Computed values

## cubic WPd₁₂(001) surface (Im3̄), 11.0-Å-thick slab
PET-MAD-S 1.6 (machine-learned potential) results
specific surface energy: 1.94 J/m2

## BaPt4Pd8 (C2/m), neutral Pt interstitial, 26-atom cell
HSE12 results
electronic density of states near the Fermi level (within about 0.4 eV): 0.618 states/eV per atom

## tetragonal TiRu₃Al₂(110) surface (P4/mmm), 8.5-Å-thick slab
DFT (PBEsol) results
vacuum work function: 4.70 eV

## Fe3Pt (I4/mmm), (100) surface, 5.5 Å film
HISS results
remark: doubtful: the run may have ended in a false, metastable or unconverged electronic or spin state
magnetic moment: 2.56 μ_B/atom

## monoclinic Sr₃Cr₂O₈(100) surface (C2), 4.3-Å-thick slab
r2SCAN meta-GGA results
VBM depth below vacuum: 3.12 eV

## trigonal MnPbTeO₆(112̄0) surface (P312), 10.2-Å-thick slab
HSE06 hybrid DFT results
remark: not the ground state
largest local magnetic moment (spin contribution): 2.720 μB

## monoclinic Si₈C₆SnGe (Pm)
r2SCAN meta-GGA results
heat of formation: 0.17 eV/atom

## rhombohedral PtNi₂Cu₄ (R3m), Co_Cu (next to 6 Cu, 3 Ni and 3 Pt), doped with 25% cobalt
vdW-DF2 results
electronic density of states near the Fermi level (within about 0.4 eV): 0.878 states/eV per atom
spin polarization ratio near the Fermi energy: -32.58 %
net μ_spin per cell: 2.132 μB
largest local magnetic moment (spin contribution): 1.656 μB

## triclinic Sn₃Ge₃STe₅ (P1), neutral V_Sn (next to 6 Te), 24-atom host supercell, chemical potentials taken from the elemental phases
vdW-DF3-opt2 results
defect formation energy: 0.99 eV

## delta-Al3Ni2 (P-3m1), Ge substituting for Ni, 1 in 12
HSE06 hybrid DFT results
remark: doubtful: it includes the strain energy of another functional's geometry
energy of substitution: 1.90 eV

## hexagonal Nb₃SnS₆ (P6₃22), neutral Nbᵢ, calculated in a cell of 40 atoms
r²SCAN+D3(BJ) results
electronic density of states near the Fermi level (within about 0.4 eV): 0.293 states/eV per atom

## orthorhombic LiSb₃O₄Cl₂ (Amm2), Mg_Sb (site 1 of 3), sublattice concentration 1/9
r2SCAN meta-GGA results
lattice parameter a: 5.307 angstrom
unit cell dimension b: 5.234 angstrom
cell parameter along the c axis: 11.80 angstrom
average distance from the dopant site to its 4 nearest neighbors: 2.137 angstrom
per-atom volume change ΔV/V0: -0.866 %

## monoclinic Sn₅Ge₇ (P2), neutral V_Ge (site 2 of 4), Sn-rich case, periodic cell with 24 atoms
HSE06 hybrid DFT results
remark: doubtful: it includes the strain energy of another functional's geometry
defect formation energy: 1.95 eV

## rhombohedral Li₂HCl(112̄0) surface (R3̄m), 15.0-Å-thick slab
r2SCAN meta-GGA results
computed minimum direct energy gap: 4.427 eV

## SrMgLaIn, (110) film, about 14 Å thick
r2SCAN meta-GGA results
electronic density of states near the Fermi level (within about 0.2 eV): 0.840 states/eV per atom

## δ-GaSe (P6₃mc), Al_Se (site 3 of 4), sublattice concentration 1/24
r²SCAN+D3(BJ) results
lattice parameter a: 3.776 angstrom
cell parameter along the c axis: 31.91 angstrom
average distance from the dopant site to its 3 nearest neighbors: 2.442 angstrom
per-atom volume change ΔV/V0: 0.281 %